Formula & Space group & Case & Theory & Remark & Result \\
\hline
intermetallic WPd$_2$ & Immm & (001)-plane biaxial strain: +3%, cell clamped out of plane & HSE06 hybrid DFT & - & calculated bandgap energy 0.00 eV \\
barium radium palladium oxide BaRaPd$_2$O$_6$ & P3m1 & - & PET-MAD-S 1.6 (machine-learned potential) & - & lowest q = 0 optical phonon frequency ν$_{opt}$ (minus sign if imaginary) 61.63 cm^-1 \\
CsRbSb2STe3 & P1 & - & HSE06 hybrid DFT & doubtful: it includes the strain energy of another functional's geometry & excess enthalpy over a mechanical mixture of P1 Rb$_2$Sb$_2$STe$_3$ and P1 Cs$_2$Sb$_2$STe$_3$ -4.907 meV/atom \\
intermetallic VAu$_7$ & Fm-3m & - & PET-OMat-S (machine-learned potential) & - & lowest q = 0 optical phonon frequency ν$_{opt}$ (minus sign if imaginary) 43.78 cm^-1 \\
K3Cd2Cl7 & I4/mmm & - & r2SCAN+D3(BJ) & without LO-TO splitting & highest phonon wavenumber at q = 0 (without LO–TO splitting) 269 cm^-1 \\
CrRh2Sn & I4/mmm & +2% uniaxial strain along [110], other dimensions held & HSE03 & - & DOS near E$_F$ (about ±0.4 eV) 0.387 states/eV per atom; maximum local spin moment 3.551 μB; strain-induced change in total energy 5.827 meV/atom; longitudinal stress in uniaxial tension (+) or compression (−) 5.883 GPa \\
vanadium fluoride VF$_4$ & P2$_1$/c & - & r2SCAN meta-GGA & - & maximum local spin moment 0.831 μB \\
intermetallic SrNiCuGa & R3m & - & PET-OMat-S (machine-learned potential) & without LO-TO splitting & highest phonon wavenumber at q = 0 (without LO–TO splitting) 235 cm^-1 \\